Simulation summary

r²SCAN predicts that Rh2CdIn (P4/mmm) has a net magnetic moment of 0.00 μB per atom.

r²SCAN gives Ca3Rh4Sn4 (I-43m) a net magnetic moment of 0.00 μB per atom.